{"formula": "Sr₃Ca₃Pt₃AgAu₂", "sg": "C2, monoclinic", "xc": "DFT-LDA", "density of states within about 0.4 eV of the Fermi level [states/eV per atom]": 0.397}
{"formula": "HfZr₃Ta₄N₄", "sg": "I4mm, tetragonal", "xc": "BEEF-vdW", "density of states within about 0.4 eV of the Fermi level [states/eV per atom]": 0.468, "energy of mixing from ZrTaN and HfTaN in the P4/nmm structure [meV/atom]": 1.231}
{"formula": "Sn4Ge2Si3C3", "sg": "P1", "xc": "r²SCAN", "density of states within about 0.4 eV of the Fermi level [states/eV per atom]": 0.118, "highest zone-centre vibration of the computed cell [cm⁻¹]": 584.6, "energy of mixing from Ge2SiC and Sn2SiC in the R3m structure [meV/atom]": 19.22}
{"formula": "Hf₃TaPd₂Si₄", "sg": "Cm, monoclinic", "xc": "optB88-vdW", "density of states within about 0.4 eV of the Fermi level [states/eV per atom]": 0.488}
{"formula": "HfZrTaN₃", "sg": "C2/c, monoclinic", "xc": "HSE", "density of states within about 0.4 eV of the Fermi level [states/eV per atom]": 0.288, "highest zone-centre vibration of the computed cell [cm⁻¹]": 592.3}
{"formula": "Ga₂Al₃O₈", "sg": "C2/m, monoclinic", "xc": "DFT-LDA", "density of states within about 0.4 eV of the Fermi level [states/eV per atom]": 0.363}
{"formula": "La₆N₄SO", "sg": "C2/m, monoclinic", "xc": "r2SCAN-L", "density of states within about 0.4 eV of the Fermi level [states/eV per atom]": 0.265}
{"formula": "TaTi2N3", "sg": "P63mc", "xc": "MS1", "density of states within about 0.4 eV of the Fermi level [states/eV per atom]": 0.467}
{"formula": "Mg₅CdZn₄Sn₂", "sg": "I4/mmm, tetragonal", "case": "biaxial ε∥ = +0.8%, (001) plane", "xc": "GGA-PBEsol", "density of states within about 0.4 eV of the Fermi level [states/eV per atom]": 0.344, "energy relative to the unstrained cell [meV/atom]": 0.412, "mean in-plane stress, positive in tension [GPa]": 0.340}
{"formula": "Fe₂RhAu", "sg": "C2/m, monoclinic", "xc": "vdW-DF-cx", "density of states within about 0.4 eV of the Fermi level [states/eV per atom]": 0.853, "spin polarisation near the Fermi level [%]": -43.07, "largest spin moment on one atom [μB]": 2.925}
{"formula": "V₃Cr₂W₇", "sg": "Immm, orthorhombic", "xc": "HSE12s", "density of states within about 0.4 eV of the Fermi level [states/eV per atom]": 0.424}
{"formula": "Hf₂ZrTi₃N₆", "sg": "C2/m, monoclinic", "case": "+1.6% uniaxial strain parallel to [100]", "xc": "DFT-LDA", "density of states within about 0.4 eV of the Fermi level [states/eV per atom]": 0.397, "energy relative to the unstrained cell [meV/atom]": 3.241, "uniaxial stress, positive in tension [GPa]": 6.374}
{"formula": "Ti2CO", "sg": "P-3m1", "case": "on the lattice of Ti2CN", "xc": "GGA-PBEsol", "density of states within about 0.4 eV of the Fermi level [states/eV per atom]": 0.467}
{"formula": "Y₈Ru₂CoNi", "sg": "P422, tetragonal", "xc": "HSE03", "density of states within about 0.4 eV of the Fermi level [states/eV per atom]": 0.897, "highest zone-centre vibration of the computed cell [cm⁻¹]": 186.1, "energy of mixing from Y4RuCo and Y4RuNi in the I422 structure [meV/atom]": -1.901}
{"formula": "ZrV₅C₆", "sg": "P4/mmm, tetragonal", "case": "constrained to the ZrTi₅C₆ lattice", "xc": "DFT-LDA", "density of states within about 0.4 eV of the Fermi level [states/eV per atom]": 0.652}
{"formula": "CaZnF5", "sg": "C2/c", "xc": "optB88-vdW", "density of states within about 0.4 eV of the Fermi level [states/eV per atom]": 1.044}
{"formula": "MoPd₂Ir", "sg": "Cmcm, orthorhombic", "xc": "SOGGA11", "density of states within about 0.4 eV of the Fermi level [states/eV per atom]": 0.857, "shear modulus (Hill average) [GPa]": 80.68, "Young's modulus (Hill average) [GPa]": 217.0, "highest zone-centre vibration of the computed cell [cm⁻¹]": 216.5, "energy of mixing from MoIr3 and MoPd3 in the P63/mmc structure [meV/atom]": 45.89, "Poisson's ratio (Hill average)": 0.345}
{"formula": "NbNiB4", "sg": "Cmmm", "case": "on the lattice of ZrNiB4", "xc": "WC", "density of states within about 0.4 eV of the Fermi level [states/eV per atom]": 0.409}
{"formula": "Zr₆Al₂GaC₃", "sg": "C2/m, monoclinic", "case": "-3% (001) biaxial strain, out-of-plane dimension fixed", "xc": "MS0", "density of states within about 0.4 eV of the Fermi level [states/eV per atom]": 0.376}
{"formula": "La₂YFeRu₂Si₆", "sg": "C2, monoclinic", "xc": "SG4", "density of states within about 0.4 eV of the Fermi level [states/eV per atom]": 0.636, "energy of mixing from La2YFe3Si6 and La2YRu3Si6 in the C2/m structure [meV/atom]": -1.288}
{"formula": "YLuAgO₂", "sg": "I4mm, tetragonal", "xc": "r²SCAN", "density of states within about 0.4 eV of the Fermi level [states/eV per atom]": 0.173, "highest zone-centre vibration of the computed cell [cm⁻¹]": 612.4, "energy of mixing from Y2AgO2 and Lu2AgO2 in the I4/mmm structure [meV/atom]": 2.747}
{"formula": "HfTa₃Nb₂Au₂", "sg": "I4mm, tetragonal", "xc": "r²SCAN", "density of states within about 0.4 eV of the Fermi level [states/eV per atom]": 0.818, "highest zone-centre vibration of the computed cell [cm⁻¹]": 228.0, "energy of mixing from Ta2NbAu and Hf2NbAu in the P4/mmm structure [meV/atom]": -4.131}
{"formula": "ZrPd₂Hg", "sg": "Fmmm, orthorhombic", "xc": "GGA-PBEsol", "density of states within about 0.4 eV of the Fermi level [states/eV per atom]": 0.713, "highest zone-centre vibration of the computed cell [cm⁻¹]": 200.5}
{"formula": "Zn₄Cu₄As₃P", "sg": "I4mm, tetragonal", "xc": "GGA-PBEsol", "density of states within about 0.4 eV of the Fermi level [states/eV per atom]": 0.249}
{"formula": "Mn₂NiGe", "sg": "P4/mmm, tetragonal", "xc": "r²SCAN", "density of states within about 0.4 eV of the Fermi level [states/eV per atom]": 0.614, "spin polarisation near the Fermi level [%]": -18.60, "largest spin moment on one atom [μB]": 3.757}
{"formula": "Ba₅Ca", "sg": "P4/mmm, tetragonal", "xc": "r²SCAN", "density of states within about 0.4 eV of the Fermi level [states/eV per atom]": 1.435}
{"formula": "NbV₂Fe₃Ir₃Ni₃", "sg": "P1̄, triclinic", "xc": "r²SCAN", "remark": "doubtful", "density of states within about 0.4 eV of the Fermi level [states/eV per atom]": 0.491, "spin polarisation near the Fermi level [%]": -54.56, "highest zone-centre vibration of the computed cell [cm⁻¹]": 268.5, "largest spin moment on one atom [μB]": 2.795, "energy of mixing from VFeIrNi and NbFeIrNi in the Pmmm structure [meV/atom]": 6.681}
{"formula": "Sn₇Ge₄Si", "sg": "P3m1, trigonal", "xc": "GGA-PBEsol", "density of states within about 0.4 eV of the Fermi level [states/eV per atom]": 0.135}
{"formula": "Hf₂ZrCN₂", "sg": "Fmmm, orthorhombic", "xc": "HLE17", "density of states within about 0.4 eV of the Fermi level [states/eV per atom]": 0.252}
{"formula": "BaMgAl₃", "sg": "F222, orthorhombic", "xc": "BEEF-vdW", "density of states within about 0.4 eV of the Fermi level [states/eV per atom]": 0.374}
{"formula": "AuAg", "sg": "C2/m, monoclinic", "xc": "AM05", "density of states within about 0.4 eV of the Fermi level [states/eV per atom]": 0.258}
{"formula": "Mg₂NiAl₃", "sg": "P6₃/mmc, hexagonal", "xc": "r²SCAN", "density of states within about 0.4 eV of the Fermi level [states/eV per atom]": 0.299}